Calculated properties

Crystal; Space group; System; Theory; Density of states within about 0.4 eV of the Fermi level [states/eV per atom]
CaAl3Ge; No. 1; neutral vacancy on the aluminum sublattice (VAl) (site 1 of 3), cell size N_atoms = 25; optB88-vdW; 0.395
Y4Ni4Ga; No. 12; -; HSE06 hybrid DFT; 0.614